We ran r2SCAN meta-GGA on Ru substituting for Ti in karrooite (MgTi2O5) [Cmcm] (1 in 12) (remark: doubtful: two programs disagree under PBEsol) and found that its max. atomic spin moment m_s is 1.208 Bohr magnetons.
When the (11-20) surface of hexagonal Gd2O2S [P-3m1] (3.8 Å film) is calculated with r2SCAN meta-GGA, the max. atomic spin moment m_s is 6.870 Bohr magnetons.
We ran r2SCAN meta-GGA on a thin film exposing the (001) face of Pb₂RuBiO₆ (thickness ≈ 8 Å, indices referred to the ordered cell, Sn substituted for the outermost Pb) and found that its max. atomic spin moment m_s is 1.832 Bohr magnetons.
We ran r2SCAN+rVV10 on the (11-20) surface of RbLiRuF₆ [P312, trigonal] (5.3 Å thick layer) (remark: doubtful: the run may have ended in a false, metastable or unconverged electronic or spin state) and found that its max. atomic spin moment m_s is 1.244 Bohr magnetons.